DFT-PBEsol run on CsNa2AsO4 (I-42m) finished: C33 = 54.74 GPa, C44 = 18.02 GPa, VRH Poisson's ratio = 0.298, polycrystalline P-wave velocity = 4.255 km s⁻¹, polycrystalline shear wave velocity = 2.284 km s⁻¹, Debye temperature from elastic wave velocities = 296.7 K
DFT-PBEsol run on YNi₄SnAl₂ (R3̄m), on the lattice of YNi4GaAl2 finished: C33 = 146.4 GPa, C44 = 60.12 GPa, VRH Poisson's ratio = 0.340, polycrystalline P-wave velocity = 5.497 km s⁻¹, polycrystalline shear wave velocity = 2.706 km s⁻¹, Debye temperature from elastic wave velocities = 374.3 K
DFT (r2SCAN) run on Ca₄SSe₃ (R3̄m) finished: C33 = 95.21 GPa, C44 = 43.82 GPa, VRH Poisson's ratio = 0.218, polycrystalline P-wave velocity = 5.457 km s⁻¹, polycrystalline shear wave velocity = 3.276 km s⁻¹, Debye temperature from elastic wave velocities = 366.7 K
r2SCAN+D3(BJ) run on SnSeS (P4̄m2) finished: C33 = 24.82 GPa, C44 = 11.78 GPa, VRH Poisson's ratio = 0.289